Calculated properties

Task: estimate the HSE06 result for P2 Si3 Zn1 (I-4m2).
Answer: calculated energy gap 0.71 eV

Q: What does Boltzmann transport with scattering in proportion to the density of states (r2SCAN's bands fitted to HSE06's, with spin-orbit coupling) give for Cu2 Hg1 S4 Si1 (I-4) (temperature: 600, bands: hse06, doping: 21)?
A: The thermopower at 600 K for hole doping of 10²¹ cm⁻³ in the DOS scattering model is 119 uV/K.

Q: What does r2SCAN give for Al5 Hf1 Si1 Ti1(112) surface (Pmm2)?
A: The surface formation energy is 1.56 J/m2.

Task: estimate the Boltzmann equation in r2SCAN result for In2 Mg1 N22 P12 (Pm).
Answer: proportion of κL due to wave-like phonon tunnelling at 300 K (Boltzmann equation, r2SCAN) 4.97 %, mean fractional phonon linewidth ⟨Γ/ω⟩ at T = 300 K from r²SCAN 0.7 % and mean κ_lat at T = 300 K obtained by solving the phonon Boltzmann equation with r2SCAN force constants 9.40 W/m·K

Task: estimate the r2SCAN+U result for O4 V1 W1 (Cmmm).
Answer: net magnetic moment μ 0.50 μB per atom

Q: What does AMSET without the carriers' screening of phonons (r2SCAN's bands fitted to HSE06's, with spin-orbit coupling) give for hexagonal antiperovskite Ba3SbN (P63/mmc) (temperature: 600, bands: hse06, carriers: holes, doping: 19)?
A: The μp at 600 K from AMSET is 22 cm² V⁻¹ s⁻¹, the second-best-axis μp at 600 K computed with AMSET is 19 cm² V⁻¹ s⁻¹, the relative contribution of polar optical phonons to hole scattering in the pure crystal at 600 K is 99 %, the hole POP scattering rate at 600 K (undoped crystal) is 205.7 per ps, the hole mobility at p = 10¹⁹ cm⁻³ and 600 K (AMSET) is 20 cm² V⁻¹ s⁻¹ and the hole conductivity σp from AMSET (10¹⁹ holes/cm³, 600 K) is 31 S/cm.

Task: estimate the r2SCAN result for Cd2 Cs1 In1 Te4(01-12) surface (P3121).
Answer: surface formation energy 0.21 J/m2

Task: estimate the r2SCAN result for Fe4 Ge1 (R-3m).
Answer: formation energy -0.06 eV atom⁻¹